Compound	Space group	Case	Theory	Remark	Result
NaCl-type lanthanum monosulfide	-	structure optimized with r2SCAN	LAK + Boltzmann transport with a constant mean free path	the same calculation in r2SCAN missed its lab check; without dispersion, so weakly bound layers or chains may lie too far apart	ordinary weak-field Hall coefficient at 295 K (negative if electron-like) -2.68 ×10⁻¹⁰ m³/C
gas-phase reaction Cu(nacnac)(PH3) → Cu(nacnac) + PH3	-	nacnac: N,N'-dimethyl-2,4-pentanediiminato	ωB97M-V//PBE0-D3(BJ)	this method missed its lab check	bond dissociation enthalpy at 298 K 101.0 kJ/mol; Gibbs energy of reaction at 298 K and 1 bar 63 kJ/mol; Gibbs energy of reaction at 500 K and 1 bar 35 kJ/mol; Gibbs energy of reaction at 700 K and 1 bar 7 kJ/mol
a-InGaZnO₄	-	O atom (bonded to 1 In, 2 Ga and 1 Zn; 2.65 Å from the defect) at an O vacancy holding two H (charge +2; as one H on metal and a hydroxyl; the missing O was bonded to 2 Ga and 1 Zn; nearest metals Ga at 2.0 Å, Zn at 2.1 Å, Ga at 2.5 Å, Ga at 3.1 Å and In at 3.4 Å)	r2SCAN meta-GGA	not checked against measurements; a learned potential made the glass; without the cell's charged background, about 0.2 eV higher per unit of positive charge; with the core hole its sign may differ	initial-state O 1s binding-energy shift (relative to its element's mean in the defect-free film) 0.54 eV; initial-state O 1s binding-energy shift (relative to the same atom without the defect) 0.21 eV
amorphous ternary oxide containing indium and zinc in a mole ratio of 5 to 1	-	H atom (neighbours Zn at 1.70 Å (which has 4 O), In at 2.41 Å (4 O); nearest O at 2.34 and 2.62 Å) at an O vacancy holding two H (charge +1; as two H on metals; the missing O was bonded to 3 In; nearest metals In at 2.1 Å, In at 2.1 Å, In at 2.2 Å, Zn at 3.3 Å and Zn at 3.4 Å)	LAK on r2SCAN geometries	a learned potential made the glass; the structure isn't a minimum in HSE06; this form is never the stable one in HSE06	net s spin on the atom (in its PAW sphere) 0.174 electrons
trigonal yttrium oxyfluoride	-	antimony on the yttrium site (Sb(Y))	r2SCAN meta-GGA	-	Bader charge of the Sb atom (defect charge +2) 3.03 e; Bader charge of the Sb atom (defect charge 0) 2.04 e
gaseous In(C5Me5)Me2	-	name: dimethyl(pentamethylcyclopentadienyl)indium	binary-encounter-Bethe (BEB) theory on Hartree-Fock orbitals with an ωB97M-V threshold	not checked against measurements	total electron-impact ionization cross section at 50 eV 33.0 Å²; total electron-impact ionization cross section at 70 eV 34.8 Å²; total electron-impact ionization cross section at 100 eV 33.7 Å²; total electron-impact ionization cross section at 200 eV 26.7 Å²; total electron-impact ionization cross section at 500 eV 15.7 Å²; total electron-impact ionization cross section at 1000 eV 9.56 Å²
CuAl₂ (copper dialuminide)	I4/mcm, No. 140	titanium on the copper site (Ti(Cu)), chemical-potential range limited by precipitation of the pure elements or by vacancies forming spontaneously, without other compounds as competing phases	PBEsol on r2SCAN geometries	not checked against measurements	solution energy (Cu-rich, Ti from bulk Ti) 1.22 eV; solution energy (Al-rich, Ti from bulk Ti) 0.70 eV
rutile-phase TiO₂ with 3 scandium substituted for titanium and 1 interstitial scandium for every 16 formula units	-	minimum-energy configuration among those examined, no residual stress, sp. gr. P1, rutile parent-cell axes (a ≤ b)	DFT-LDA	not checked against measurements; the rutile cell can't hold a distortion that may lower it	lattice constant a 4.643 Å; lattice constant b 4.754 Å; lattice constant c 2.948 Å; volume per formula unit 32.51 Å³; largest deviation of a cell angle from 90° 2.4 degrees
clean (110) surface of molybdenum	-	reaction C5H9O* → C4H9* + CO* at a full inhibitor layer of pivalic acid (bound by tBuCOOH → C5H9O* + O* + ½ H2; 2.6 per nm²), slab cell with a surface area of 1.54 nm²	rev-vdW-DF2//r2SCAN+rVV10	r2SCAN+rVV10 missed its lab check on layers' densities and losses	activation barrier 1.73 eV
methylated a-SiO₂ (SiOCH model) with 2.8 Si-CH₃ and 1.4 OH per nm²	-	reaction O-[C3H9Si]* + Ru(EtCp)2 → O-Ru(EtCp)* + [C3H9Si]EtCp (Ru(EtCp)2 = bis(ethylcyclopentadienyl)ruthenium) at a full inhibitor layer of hexamethyldisilazane (bound by SiMe3(NHSiMe3) + H* → SiC3H9* + SiC3H11N; 0.7 per nm²), 1.45 nm² supercell, gas pressure 10 Pa	transition-state theory on optB88-vdW//r2SCAN+rVV10	not checked against measurements; from a constrained structure, not a true saddle; one patch of a glass that a learned potential made; the final products' energy is unknown; the slab may have a lower form; with estimated vibrations	log10 of the net rate per site in s⁻¹, ignoring competing reactions (150 °C) -40.7; log10 of the net rate per site in s⁻¹, ignoring competing reactions (250 °C) -33.1; log10 of the net rate per site in s⁻¹, ignoring competing reactions (350 °C) -28.0
dissociative electron capture by gaseous GaH(PH₃) to give Ga(PH₃) + H⁻	-	-	PBE0-D3(BJ)//ωB97X-D3(BJ)	not checked against measurements	thermochemical threshold energy at 0 K 2.08 eV
Al (aluminum)	Fm3̄m, No. 225	Co_Al + O_i defect complex, 108-site supercell, pair distance 2.10 Å, no shared host neighbors, O coordinated to 3 Al	RPBE on rescaled r2SCAN geometries	not checked against measurements; takes r2SCAN's k-mesh correction, which is too large for this functional; too high if the lone guest has a lower state with a moment	binding energy (positive if they attract) -0.315 eV
isolated neutral Ga–Rh atom pair	-	lowest state identified, spin-unrestricted SCF	scalar-relativistic Hartree-Fock	unlike r2SCAN's	net number of unpaired spins (1.8 Å apart) 2; net number of unpaired spins (2 Å apart) 2
hydroxylated monoclinic ZrO2(-111), with 4.5 bridging OH per nm²	-	C atom (in C6H13S; bonded to 2 H and 2 C; one of 4 alike) of reacted HexSH (split into C6H13S (on Zr) and H (on O)), coverage 0.75 per nm²	HSE06 ΔSCF on r2SCAN+rVV10 geometries	its lab check passed, but had no case like this; other products may be lower	core-level C 1s binding energy (from the vacuum level of the adsorbate-free surface, calibrated to one measured line) 289.23 eV
isolated neutral F–Sn atom pair	-	lowest-energy electronic solution found, head-on encounter, energy as ECM	scalar-relativistic MP2	not checked against measurements	distance of closest approach (at 1000 eV) 0.4833 Å; distance of closest approach (at 3000 eV) 0.315 Å
bare Ru(0001)	-	reaction SiMe2Cl2 → SiC2H6* + Cl* + Cl* (SiMe2Cl2 = dichlorodimethylsilane), 1.01 nm² cell	optB88-vdW//r2SCAN+rVV10	r2SCAN+rVV10 missed its lab check on barriers	activation barrier (from the adsorbed state) 0.51 eV; transition-state energy (relative to the separated reactants) -0.21 eV
the gas-phase oxidative addition RhCl(CO)2 + NH3 → RhH(NH2)Cl(CO)2	-	-	ωB97M-V//ωB97X-D3(BJ)	-	Eckart tunneling factor at the highest transition state (100 °C) 1.7; Eckart tunneling factor at the highest transition state (200 °C) 1.4; Eckart tunneling factor at the highest transition state (300 °C) 1.2; Eckart tunneling factor at the highest transition state (400 °C) 1.2
complex of one oxygen vacancy and 2 hydrogen atoms near the a-Al₂O₃/a-InGaZn₄O₇ interface	-	distance from interface 1 into the amorphous Al₂O₃: 5.2 Å	HISS	one site in one model; shallow levels aren't counted; the passivant doesn't stay bonded at the defect; includes a wider rearrangement of the stack	stable charge with the Fermi level at the VBM of amorphous InGaZn4O7 4 e; stable charge with the Fermi level at the CBM of amorphous InGaZn4O7 2 e
Si₀.₅Ge₀.₅(100)(2×1) surface with one hydrogen atom bonded to each end of every dimer	-	surface Si atom (bonded to Si and 2 Ge, and to Zr of the adsorbate; 0.1 Å above the adsorbate-free surface's top heavy atom) beside the adsorbed product of the step Si-H* + Zr(NMe2)4 → Si-Zr(NMe2)3* + HNMe2, 0.82 nm⁻² coverage	HSE06 ΔSCF on r2SCAN+rVV10 geometries	its lab check passed, but had no case like this; one random arrangement of the alloy; the product may have lower forms	core-level Si 2p3/2 binding energy (from the vacuum level of the adsorbate-free surface, calibrated to one measured line) 103.62 eV; core-level Si 2p3/2 binding-energy shift (relative to the substrate's own line) -0.38 eV
the gas-phase dissociative ionization e⁻ + CF3I → CF2I + F⁺ + 2 e⁻	-	-	ωB97M-V//ωB97X-D3(BJ)	-	thermochemical threshold energy at 0 K 22.60 eV
gas-phase dissociative electron attachment e⁻ + MoMeF2 → MoMeF⁻ + F	-	-	B2GP-PLYP-D3(BJ)//ωB97X-D3(BJ)	not checked against measurements; a ground state's spin is unsure	thermochemical threshold energy at 0 K 4.49 eV
tantalum cluster (n = 5) on a bare monoclinic-phase HfO₂(1̄11) substrate	-	not reacted with the substrate	rev-vdW-DF2	the same calculation in r2SCAN+rVV10 missed its lab check	energy of the heaped or upright form less the flat-lying form -1.12 eV
erbium-doped wurtzite GaN (33.3% of cation sites)	-	fully relaxed, single Ga₃₂Er₁₆N₄₈ SQS	DFT-LDA	the same calculation in r2SCAN+rVV10 missed its lab check	optical permittivity perpendicular to c 6.39; optical permittivity along c 6.49
clean (110) surface of tungsten	-	reaction [C5H4N]* + Hf(MeCp)2Me(OMe) → Me* + [C5H4N]Hf(MeCp)2(OMe)* (Hf(MeCp)2Me(OMe) = methoxo(methyl)bis(methylcyclopentadienyl)hafnium) at a full inhibitor layer of pyridine (bound by pyridine → C5H4N* + ½ H2; 4.7 per nm²), slab cell with a surface area of 1.48 nm²	r2SCAN+rVV10	not checked against measurements; from a constrained structure, not a true saddle	transition-state energy (relative to the separated reactants) 3.31 eV; activation barrier (from the adsorbed state) 4.02 eV